With HSE06-D3(BJ)//r²SCAN+rVV10, we obtain for the etch step (*Si)2SiF2 + HCl(g) → (*Si)SiClF2 + *SiH (HCl breaking the Si-Si back bond; once the site has reacted with 1 HF) on mono-H-terminated Si(111), one H per top-layer Si (surface unit cell of 1.15 nm²) (remark: not checked against measurements) a pre-reaction adsorption energy, negative for a bound state of -0.23 eV and a reaction energy relative to the separated reactants of -0.61 eV.